Q: What does r2SCAN meta-GGA give for Ba2La2O12W2Zn in R-3?
A: The largest ωLO among the polar modes is 842 cm^-1.

Q: What does r2SCAN meta-GGA give for Rb5Li6B11O22 in C2?
A: The largest ωLO among the polar modes is 1500 cm^-1.